When RhZn2Ga [P21/m] is calculated with DFT-r2SCAN, the mean bond length at the Zn site for 11-fold coordination is 2.694 Å.